Relaxed structures from a DFT study of an As vacancy near the interface of Al2O3 on cation-terminated In0.5Ga0.5As(001)

They can include metastable forms and reference structures, such as a clean host or a free molecule. Learned potentials proposed many of the starting structures, and made any amorphous part.

A periodic cell (Al58As47Ga28H2In28O98, charge -2, net moment 1 μB), relaxed in r2SCAN:
261
Lattice="11.849 0 0 0 11.7451 0 0.4268 0.5867 31.418" pbc="T T T"
In 6.58 5.554 0.002
In 0.452 0.152 0.051
Ga 9.129 3.16 0.081
O 7.893 10.631 0.125
Ga 2.658 3.434 0.336
In 11.402 6.617 0.298
In 6.149 0.09 0.467
Ga 2.89 9.195 0.854
Ga 8.956 9.296 0.898
As 4.271 4.925 1.584
As 7.623 1.888 1.659
As 10.215 4.747 1.695
As 1.642 1.719 1.836
As 7.458 7.562 1.775
As 1.489 7.539 1.865
As 10.522 10.843 1.894
As 4.4 10.672 2.005
In 5.854 3.387 3.035
Ga 8.973 0.419 3.241
In 11.865 3.267 3.165
Ga 2.98 6.122 3.283
Ga 8.817 6.162 3.253
In 5.978 9.036 3.344
Ga 2.98 0.399 3.403
In 11.886 9.189 3.351
As 4.437 1.867 4.719
As 10.269 1.879 4.749
As 1.597 4.682 4.742
As 7.479 4.682 4.705
As 10.257 7.63 4.711
As 7.599 10.619 4.692
As 4.285 7.652 4.772
As 1.666 10.6 4.829
In 5.993 0.325 6.183
In 11.861 0.358 6.205
Ga 3.004 3.25 6.198
Ga 8.878 3.279 6.215
In 5.932 6.183 6.2
In 11.866 6.191 6.206
Ga 8.92 9.127 6.179
Ga 2.998 9.124 6.284
As 1.645 1.791 7.685
As 7.56 1.786 7.704
As 4.352 4.705 7.683
As 10.266 4.721 7.686
As 1.615 7.647 7.713
As 7.549 7.664 7.663
As 4.391 10.609 7.691
As 10.284 10.587 7.663
Ga 8.911 6.193 9.144
Ga 3.006 0.31 9.157
Ga 8.948 0.312 9.152
In 5.955 3.255 9.176
In 11.884 3.254 9.164
Ga 2.98 6.145 9.15
In 5.951 9.107 9.167
In 11.866 9.138 9.175
As 4.349 1.79 10.645
As 10.322 1.759 10.649
As 7.565 4.73 10.635
As 4.361 7.578 10.613
As 10.319 7.598 10.629
As 1.622 10.612 10.634
As 7.572 10.581 10.603
As 1.631 4.71 10.656
Ga 2.937 9.02 12.02
Ga 8.932 9.077 12.032
In 6.01 0.345 12.073
Ga 2.957 3.212 12.149
Ga 8.992 3.295 12.09
In 11.976 0.391 12.198
In 5.943 6.137 12.158
In 11.889 6.136 12.193
As 4.336 10.517 13.353
As 7.605 1.849 13.536
As 7.61 7.607 13.543
As 10.334 10.515 13.463
As 10.391 4.597 13.688
As 4.318 4.666 13.65
As 1.651 7.62 13.658
As 1.582 1.955 13.775
Ga 9.059 0.336 14.848
In 5.977 9.177 14.843
Ga 2.968 11.94 14.788
Ga 9.041 6.156 15.036
In 5.973 3.243 15.097
In 11.699 8.957 15.083
Ga 3.045 6.16 15.2
In 12.006 3.574 15.715
As 7.651 10.631 16.17
As 4.674 1.238 16.271
As 1.563 10.577 16.273
As 4.58 7.657 16.388
As 10.372 1.563 16.516
As 7.7 4.564 16.551
As 10.424 7.34 16.721
Ga 2.887 8.962 17.51
Ga 8.853 9.022 17.494
In 1.747 5.551 17.622
In 6.463 6.482 17.754
In 0.357 0.372 18.026
Ga 8.93 2.821 18.006
O 1.555 7.692 18.093
In 6.464 11.936 18.071
Ga 3.469 1.856 18.152
O 7.406 8.193 18.43
O 1.666 1.987 18.58
O 7.895 1.497 18.944
O 4.426 3.22 18.988
O 3.214 9.926 18.971
H 9.661 3.699 19.054
O 8.765 10.213 19.092
O 3.43 5.912 19.381
O 4.092 0.791 19.62
O 0.91 4.623 19.559
Al 0.866 8.213 19.585
Al 4.68 4.754 19.732
O 5.908 10.496 19.699
O 6.108 5.82 19.759
O 11.306 9.221 19.771
Al 7.281 9.357 19.763
Al 1.242 2.945 19.999
O 11.706 11.668 20.007
Al 10.184 10.658 20.114
Al 4.12 10.815 20.092
O 11.817 7.027 20.594
Al 8.047 1.457 20.749
Al 4.434 2.245 20.694
O 11.552 2.51 20.749
O 2.232 8.246 20.775
O 6.307 2.158 20.936
Al 3.154 6.781 20.865
Al 0.516 5.472 21.048
O 9.628 0.535 21.102
O 2.653 2.927 21.093
O 7.191 8.252 21.198
Al 6.237 6.715 21.31
O 4.822 4.026 21.374
Al 10.92 8.397 21.408
O 8.599 3.1 21.481
O 9.544 9.644 21.476
Al 11.488 0.845 21.608
O 3.254 10.57 21.736
Al 10.349 3.27 21.86
Al 6.77 3.678 21.907
O 2.167 5.632 21.852
O 4.574 6.934 21.889
O 7.411 11.901 21.932
O 11.011 4.912 22.081
O 4.366 1.11 22.196
O 6.982 5.45 22.317
Al 2.169 9.214 22.282
O 1.31 0.909 22.365
Al 3.09 4.108 22.411
O 9.846 7.41 22.462
Al 8.447 8.597 22.529
O 0.351 9.099 22.474
Al 6.051 1.056 22.625
Al 9.037 11.472 22.793
Al 2.9 12.009 22.839
O 10.906 11.467 23.033
O 11.075 2.328 23.183
O 6.567 2.695 23.36
Al 10.354 6.002 23.375
O 2.866 8.098 23.52
O 1.643 3.769 23.581
O 4.184 4.785 23.659
O 8.559 9.979 23.715
Al 1.121 2.063 23.754
Al 3.814 6.583 23.758
O 7.594 7.697 23.845
Al 11.877 10.265 23.799
O 8.89 1.183 23.917
Al 7.383 5.979 23.987
O 1.867 10.384 23.984
O 9.032 5.161 24.157
O 2.85 1.301 24.333
O 11.778 6.356 24.379
O 6.238 12.199 24.378
Al 7.391 1.777 24.595
Al 1.213 5.115 24.71
O 5.254 6.825 24.727
Al 10.377 1.675 24.845
Al 2.437 8.994 24.995
Al 8.185 8.939 25.126
O 12.149 1.444 25.186
Al 5.087 4.727 25.21
O 6.863 4.821 25.2
O 2.653 5.967 25.216
O 11.065 9.568 25.198
O 6.372 9.55 25.396
O 9.497 7.58 25.541
O 10.306 3.359 25.721
Al 8.611 4.144 25.656
Al 11.43 7.778 25.658
Al 3.741 1.5 25.861
O 4.675 3.071 25.924
Al 5.41 8.163 25.894
Al 6.109 11.23 25.856
O 7.884 2.539 26.047
O 1.281 8.33 26.123
O 3.744 8.801 26.136
O 9.795 0.493 26.227
O 1.075 4.32 26.289
O 4.608 11.835 26.52
O 8.623 9.713 26.698
Al 10.324 10.508 26.681
Al 0.785 1.06 26.809
O 4.58 5.39 26.888
Al 2.66 5.136 27.004
O 11.19 6.6 27.03
Al 9.423 6.673 27.048
O 6.627 7.48 27.046
O 12.134 11.185 27.033
O 2.436 1.521 27.096
Al 11.456 3.68 27.069
O 8.813 5.042 27.19
O 6.983 12.068 27.188
Al 8.518 1.254 27.328
Al 2.626 8.14 27.535
Al 4.913 3.685 27.7
O 11.593 2.08 27.825
O 1.947 6.494 27.945
Al 7.653 8.845 28.039
Al 5.667 6.343 28.11
O 3.156 3.84 28.179
O 10.848 9.47 28.205
O 4.205 7.609 28.319
O 4.948 2.115 28.442
O 6.363 4.606 28.399
Al 12.143 6.236 28.447
O 6.074 9.717 28.427
Al 5.449 12.128 28.352
O 8.937 2.642 28.453
O 8.897 7.476 28.457
Al 8.119 4.192 28.648
O 1.986 9.556 28.642
Al 12.233 10.447 28.607
Al 3.114 1.988 28.741
O 11.793 4.515 28.661
O 9.266 12.037 28.79
O 3.744 11.922 29.126
Al 10.56 1.459 29.184
Al 5.201 8.568 29.418
Al 10.009 8.496 29.47
O 8.45 9.515 29.514
O 6.186 7.113 29.717
O 11.465 7.218 29.679
Al 3.041 10.496 29.744
O 11.768 11.808 29.688
Al 8.102 11.176 29.79
O 6.547 12.052 29.821
O 1.751 2.163 29.887
Al 0.669 3.563 30.019
O 8.531 4.711 30.285
O 10.935 2.682 30.553
O 4.17 9.381 30.567
H 4.099 3.355 30.754
O 1.476 4.703 31.065
O 10.431 8.823 31.2
O 2.135 10.81 31.215

A periodic cell (Al58As47Ga28H2In28O98, charge -1), relaxed in r2SCAN:
261
Lattice="11.849 0 0 0 11.7451 0 0.4268 0.5867 31.418" pbc="T T T"
In 6.518 5.669 0.024
In 0.481 0.145 0.077
Ga 9.089 3.165 0.092
O 7.874 10.623 0.141
Ga 2.67 3.345 0.253
In 11.43 6.635 0.275
In 6.135 0.094 0.475
Ga 2.913 9.198 0.857
Ga 8.976 9.305 0.859
As 4.395 4.769 1.527
As 7.66 1.844 1.663
As 10.264 4.736 1.662
As 1.7 1.701 1.842
As 1.555 7.496 1.83
As 7.541 7.497 1.758
As 10.561 10.806 1.887
As 4.43 10.649 2.017
In 0.066 3.256 3.14
In 5.943 3.302 3.097
Ga 9.041 0.397 3.233
Ga 3.117 6.113 3.199
Ga 8.899 6.102 3.257
In 6.014 8.993 3.309
In 0.098 9.146 3.33
Ga 3.024 0.372 3.416
As 7.661 10.571 4.634
As 4.49 1.821 4.732
As 10.331 1.865 4.722
As 1.716 4.67 4.651
As 7.544 4.657 4.712
As 4.351 7.608 4.745
As 10.319 7.598 4.687
As 1.704 10.569 4.812
In 0.125 6.165 6.146
In 6.072 0.273 6.162
In 11.911 0.343 6.188
Ga 3.072 3.245 6.178
Ga 8.953 3.252 6.206
In 5.994 6.157 6.2
Ga 8.982 9.103 6.152
Ga 3.046 9.091 6.253
As 1.7 1.791 7.635
As 10.367 4.703 7.627
As 7.605 7.654 7.628
As 4.453 10.565 7.639
As 10.329 10.578 7.631
As 7.633 1.752 7.672
As 4.421 4.68 7.678
As 1.673 7.625 7.691
Ga 3.069 0.295 9.075
Ga 9.001 0.288 9.15
In 11.955 3.245 9.144
Ga 3.042 6.127 9.14
Ga 9.001 6.182 9.073
In 6.015 9.095 9.149
In 11.921 9.141 9.142
In 6.044 3.224 9.163
As 4.44 1.706 10.569
As 10.392 1.745 10.621
As 1.693 4.69 10.637
As 7.699 4.707 10.574
As 4.418 7.584 10.578
As 10.326 7.633 10.566
As 1.674 10.648 10.567
As 7.617 10.57 10.602
Ga 3.089 3.146 12.044
Ga 2.983 9.07 11.952
In 6.064 0.312 12.107
Ga 9.072 3.254 12.094
In 6.072 6.139 12.051
In 11.918 6.203 12.08
Ga 8.966 9.082 12.057
In 0.165 0.369 12.188
As 4.48 4.608 13.43
As 4.38 10.482 13.376
As 7.663 1.837 13.538
As 1.664 7.694 13.51
As 10.368 10.53 13.483
As 10.467 4.676 13.635
As 7.638 7.593 13.558
As 1.732 1.892 13.707
Ga 2.762 5.801 14.769
Ga 9.123 0.372 14.911
In 5.84 8.969 14.911
Ga 3.037 11.874 14.869
Ga 9.025 6.106 15.042
In 6.014 3.261 15.065
In 11.8 9.01 15.069
In 0.648 3.92 15.291
As 7.569 10.621 16.1
As 4.68 1.304 16.305
As 4.302 7.28 16.264
As 10.526 1.809 16.379
As 1.628 10.549 16.393
As 7.688 4.595 16.57
As 10.367 7.426 16.661
Ga 2.864 8.743 17.548
Ga 8.742 9.049 17.476
In 0.54 5.566 17.735
In 6.314 6.472 17.757
In 0.289 0.471 17.979
Ga 8.991 2.844 17.981
O 1.416 7.601 18.136
In 6.491 11.961 18.063
Ga 3.42 1.889 18.177
O 7.268 8.219 18.383
O 1.616 2.063 18.59
O 7.95 1.514 18.92
O 4.423 3.199 19.03
H 9.675 3.746 19.048
O 3.439 9.675 18.96
O 8.73 10.178 19.081
O 3.449 5.934 19.472
O 3.98 0.763 19.624
Al 0.822 8.189 19.645
O 0.767 4.632 19.723
O 5.93 10.578 19.721
Al 4.644 4.75 19.768
O 6.115 5.783 19.777
O 11.272 9.209 19.813
Al 7.225 9.356 19.759
O 11.666 11.666 19.951
Al 1.197 2.96 20.056
Al 10.149 10.64 20.104
Al 4.107 10.779 20.066
Al 8.036 1.464 20.744
Al 4.408 2.226 20.698
O 11.761 7.022 20.663
O 11.508 2.486 20.8
O 2.184 8.248 20.813
O 6.291 2.142 20.923
Al 3.146 6.801 20.903
O 9.606 0.518 21.092
O 2.625 2.941 21.118
Al 0.489 5.502 21.208
O 7.157 8.249 21.191
Al 6.212 6.702 21.318
O 4.81 4.005 21.41
O 8.578 3.099 21.493
Al 10.873 8.408 21.454
O 9.497 9.652 21.485
Al 11.464 0.809 21.569
O 3.205 10.578 21.716
Al 10.319 3.272 21.912
Al 6.737 3.68 21.907
O 2.159 5.668 21.942
O 4.565 6.954 21.941
O 7.404 11.916 21.952
O 4.348 1.107 22.202
O 10.959 4.919 22.178
O 6.953 5.452 22.348
Al 2.137 9.226 22.307
O 1.27 0.915 22.368
Al 3.078 4.108 22.437
O 9.797 7.429 22.508
Al 8.396 8.61 22.541
O 0.316 9.104 22.509
Al 6.035 1.057 22.63
Al 9.019 11.479 22.797
Al 2.87 12.023 22.828
O 10.888 11.474 23.019
O 11.04 2.374 23.259
O 6.548 2.696 23.362
Al 10.286 6.027 23.442
O 2.847 8.115 23.544
O 1.614 3.773 23.6
O 4.161 4.788 23.684
O 8.535 9.993 23.728
Al 1.061 2.072 23.758
Al 3.794 6.59 23.751
Al 11.854 10.287 23.814
O 8.879 1.178 23.946
O 7.549 7.718 23.871
Al 7.303 5.999 24.025
O 1.843 10.395 24
O 8.968 5.197 24.234
O 2.815 1.302 24.337
O 6.216 0.467 24.398
O 11.743 6.381 24.406
Al 7.376 1.786 24.597
Al 1.178 5.128 24.716
O 5.235 6.829 24.735
Al 10.339 1.712 24.888
Al 2.415 9.006 25.013
Al 8.163 8.963 25.135
O 12.114 1.464 25.217
Al 5.038 4.724 25.232
O 6.805 4.827 25.247
O 2.62 5.974 25.23
O 11.04 9.6 25.219
O 6.352 9.574 25.422
O 9.47 7.609 25.561
Al 8.545 4.168 25.713
Al 11.402 7.803 25.674
O 10.248 3.386 25.79
Al 3.705 1.503 25.862
Al 5.393 8.178 25.883
Al 6.096 11.256 25.881
O 4.621 3.081 25.955
O 7.842 2.548 26.061
O 1.255 8.352 26.15
O 3.724 8.798 26.159
O 9.765 0.534 26.285
O 1.035 4.337 26.305
O 4.591 11.858 26.547
O 8.6 9.739 26.713
Al 10.297 10.54 26.688
Al 0.757 1.079 26.829
O 4.528 5.405 26.904
Al 2.62 5.145 27.002
O 11.15 6.608 27.038
O 2.409 1.527 27.114
Al 11.426 3.695 27.096
Al 9.383 6.688 27.058
O 6.581 7.501 27.073
O 12.112 11.206 27.056
O 6.964 12.085 27.232
O 8.729 5.08 27.252
Al 8.475 1.318 27.378
Al 2.605 8.145 27.546
Al 4.855 3.706 27.723
O 11.566 2.095 27.869
O 1.924 6.504 27.956
Al 7.636 8.872 28.044
Al 5.6 6.37 28.118
O 3.101 3.852 28.201
O 10.831 9.483 28.206
Al 12.118 6.247 28.437
O 4.173 7.619 28.365
O 6.068 9.741 28.449
Al 5.425 12.159 28.364
O 4.919 2.141 28.472
O 8.778 2.71 28.532
O 6.266 4.655 28.465
O 8.868 7.495 28.475
Al 12.225 10.442 28.609
Al 8.007 4.261 28.72
O 11.761 4.534 28.686
O 1.974 9.561 28.664
Al 3.086 1.994 28.751
O 9.25 12.097 28.844
O 3.719 11.941 29.147
Al 10.604 1.417 29.239
Al 5.188 8.598 29.421
Al 9.999 8.511 29.462
O 8.447 9.541 29.524
O 6.166 7.141 29.745
O 11.445 7.22 29.675
O 11.778 11.791 29.722
Al 3.029 10.507 29.754
Al 8.079 11.198 29.797
O 6.519 12.064 29.846
O 1.724 2.164 29.914
Al 0.647 3.574 30.023
O 8.323 4.789 30.434
O 10.9 2.706 30.562
O 4.175 9.407 30.578
H 4.126 3.287 30.688
O 1.498 4.685 31.072
O 10.458 8.84 31.183
O 2.14 10.804 31.242

A periodic cell (Al58As47Ga28H2In28O98, charge -1), relaxed in r2SCAN:
261
Lattice="11.849 0 0 0 11.7451 0 0.4268 0.5867 31.418" pbc="T T T"
In 6.509 5.664 0.018
In 0.469 0.145 0.062
Ga 9.085 3.169 0.097
O 7.873 10.616 0.132
Ga 2.662 3.35 0.258
In 11.428 6.624 0.27
In 6.134 0.085 0.474
Ga 2.901 9.193 0.842
Ga 8.972 9.298 0.857
As 4.385 4.767 1.535
As 7.653 1.839 1.667
As 10.254 4.735 1.667
As 1.682 1.696 1.835
As 1.546 7.495 1.83
As 7.529 7.493 1.756
As 10.552 10.801 1.889
As 4.417 10.643 2.008
In 0.046 3.242 3.149
In 5.929 3.291 3.106
Ga 9.028 0.386 3.244
Ga 3.1 6.109 3.213
Ga 8.882 6.098 3.262
In 5.997 8.986 3.31
In 0.082 9.137 3.338
Ga 3.008 0.363 3.411
As 7.641 10.561 4.646
As 4.467 1.808 4.738
As 10.314 1.853 4.741
As 1.688 4.66 4.66
As 7.527 4.652 4.718
As 10.3 7.589 4.696
As 4.338 7.607 4.759
As 1.69 10.564 4.817
In 6.043 0.258 6.178
In 11.896 0.326 6.209
Ga 3.04 3.227 6.187
Ga 8.927 3.244 6.223
In 0.092 6.148 6.167
In 5.977 6.149 6.216
Ga 8.96 9.09 6.168
Ga 3.027 9.091 6.27
As 10.312 10.555 7.649
As 7.596 1.746 7.685
As 1.678 1.77 7.669
As 4.383 4.673 7.675
As 10.328 4.693 7.66
As 1.651 7.614 7.694
As 7.588 7.642 7.655
As 4.425 10.564 7.678
Ga 3.04 0.283 9.144
Ga 3.012 6.116 9.148
Ga 8.961 6.166 9.128
Ga 8.978 0.281 9.151
In 5.988 3.215 9.166
In 11.919 3.223 9.168
In 5.983 9.074 9.174
In 11.897 9.105 9.164
As 10.349 1.732 10.64
As 4.376 1.761 10.634
As 7.6 4.704 10.607
As 4.387 7.55 10.608
As 10.35 7.573 10.62
As 1.649 10.588 10.614
As 7.597 10.559 10.598
As 1.659 4.688 10.65
Ga 2.959 8.998 12.016
Ga 8.957 9.053 12.028
In 6.032 0.32 12.075
Ga 2.984 3.188 12.146
Ga 9.015 3.272 12.083
In 5.975 6.104 12.148
In 12.002 0.363 12.192
In 11.916 6.112 12.195
As 4.352 10.497 13.35
As 7.621 1.835 13.528
As 7.628 7.586 13.533
As 10.355 10.495 13.455
As 4.34 4.647 13.643
As 10.409 4.577 13.682
As 1.668 7.606 13.653
As 1.602 1.934 13.765
Ga 9.073 0.318 14.838
In 5.988 9.149 14.839
Ga 2.986 11.923 14.79
Ga 9.055 6.137 15.033
In 5.987 3.225 15.101
In 11.715 8.942 15.086
Ga 3.057 6.143 15.196
In 12.017 3.551 15.713
As 7.656 10.619 16.156
As 4.676 1.231 16.28
As 1.575 10.567 16.273
As 4.587 7.638 16.389
As 10.373 1.548 16.513
As 7.712 4.554 16.549
As 10.43 7.33 16.719
Ga 2.896 8.951 17.513
Ga 8.854 9.015 17.492
In 1.747 5.55 17.63
In 6.475 6.471 17.757
In 0.36 0.364 18.022
Ga 8.933 2.81 18.007
O 1.551 7.691 18.091
In 6.475 11.925 18.064
Ga 3.462 1.854 18.159
O 7.409 8.187 18.432
O 1.656 1.987 18.582
O 7.883 1.502 18.946
O 4.413 3.224 18.991
O 3.232 9.917 18.969
H 9.672 3.683 19.053
O 8.754 10.22 19.081
O 3.415 5.913 19.376
O 4.076 0.796 19.631
O 0.892 4.625 19.561
Al 0.848 8.214 19.577
Al 4.667 4.757 19.733
O 5.912 10.506 19.698
O 6.097 5.821 19.761
O 11.292 9.227 19.763
Al 7.277 9.358 19.761
Al 1.227 2.948 20.001
O 11.69 11.673 20.002
Al 10.168 10.662 20.108
Al 4.12 10.819 20.094
O 11.798 7.031 20.59
Al 4.418 2.252 20.701
Al 8.028 1.469 20.753
O 11.539 2.516 20.764
O 2.213 8.253 20.769
O 6.291 2.172 20.946
Al 3.134 6.788 20.858
Al 0.495 5.477 21.048
O 9.611 0.544 21.103
O 2.637 2.932 21.096
O 7.175 8.259 21.199
Al 6.221 6.723 21.309
O 4.803 4.037 21.377
Al 10.903 8.402 21.403
O 8.582 3.112 21.487
O 9.528 9.646 21.465
Al 11.475 0.845 21.597
O 3.238 10.583 21.735
O 2.148 5.641 21.85
Al 10.332 3.279 21.869
Al 6.756 3.693 21.912
O 4.554 6.941 21.884
O 7.397 11.925 21.95
O 10.989 4.923 22.086
O 4.349 1.126 22.211
O 6.963 5.466 22.329
Al 2.154 9.224 22.273
O 1.288 0.922 22.373
Al 3.073 4.117 22.408
O 9.829 7.423 22.467
Al 8.432 8.612 22.527
O 0.335 9.112 22.469
Al 6.034 1.077 22.638
Al 9.023 11.5 22.8
Al 2.88 12.02 22.843
O 10.891 11.485 23.03
O 11.052 2.362 23.21
O 6.551 2.718 23.372
Al 10.327 6.012 23.378
O 2.851 8.111 23.514
O 1.627 3.783 23.584
O 4.165 4.796 23.659
Al 3.802 6.596 23.743
O 8.552 10 23.711
Al 1.091 2.08 23.756
Al 11.862 10.28 23.79
O 8.877 1.201 23.939
O 7.58 7.723 23.855
Al 7.348 6.005 24
O 1.851 10.396 23.984
O 9.005 5.193 24.188
O 2.825 1.306 24.345
O 6.222 0.482 24.399
O 11.754 6.375 24.38
Al 7.378 1.803 24.606
Al 1.191 5.134 24.701
O 5.248 6.844 24.707
Al 10.352 1.715 24.866
Al 2.421 9.004 24.988
Al 8.177 8.969 25.122
O 12.125 1.488 25.206
Al 5.063 4.727 25.205
O 6.835 4.843 25.22
O 2.631 5.985 25.209
O 11.051 9.595 25.198
O 6.365 9.58 25.405
O 9.478 7.613 25.555
Al 8.574 4.178 25.689
Al 11.409 7.799 25.653
O 10.27 3.394 25.759
Al 3.719 1.508 25.865
O 4.646 3.084 25.934
Al 5.404 8.184 25.868
Al 6.104 11.258 25.876
O 7.857 2.566 26.065
O 1.264 8.35 26.125
O 3.733 8.805 26.131
O 9.775 0.538 26.264
O 1.053 4.344 26.289
O 4.6 11.858 26.545
O 8.611 9.747 26.699
Al 10.311 10.543 26.672
Al 0.765 1.09 26.818
O 4.548 5.411 26.876
Al 2.637 5.155 26.987
O 11.165 6.61 27.022
Al 9.399 6.693 27.05
O 12.119 11.214 27.036
O 2.417 1.538 27.109
Al 11.44 3.705 27.078
O 6.596 7.506 27.055
O 8.754 5.079 27.234
O 6.973 12.096 27.219
Al 8.491 1.317 27.364
Al 2.613 8.157 27.525
Al 4.874 3.711 27.702
O 11.571 2.107 27.851
O 1.937 6.513 27.938
Al 7.649 8.877 28.031
Al 5.617 6.373 28.098
O 3.122 3.865 28.184
O 10.841 9.49 28.195
O 4.186 7.627 28.335
O 6.29 4.656 28.436
Al 12.133 6.255 28.426
O 6.079 9.743 28.437
Al 5.433 12.167 28.359
O 4.929 2.149 28.456
O 8.829 2.711 28.522
O 8.879 7.498 28.465
O 1.981 9.575 28.639
Al 12.23 10.459 28.596
Al 3.094 2.01 28.747
Al 8.032 4.259 28.704
O 11.774 4.541 28.671
O 9.251 12.096 28.827
O 3.728 11.952 29.145
Al 10.583 1.451 29.219
Al 5.193 8.6 29.406
Al 10.01 8.516 29.454
O 8.457 9.544 29.51
O 6.165 7.136 29.731
O 11.458 7.227 29.664
Al 3.033 10.514 29.74
O 11.772 11.812 29.701
Al 8.084 11.2 29.789
O 6.527 12.07 29.837
O 1.728 2.179 29.902
Al 0.647 3.583 30.018
O 8.323 4.782 30.423
O 10.9 2.72 30.556
O 4.173 9.406 30.561
H 4.115 3.294 30.686
O 1.494 4.697 31.067
O 10.454 8.832 31.18
O 2.132 10.802 31.222
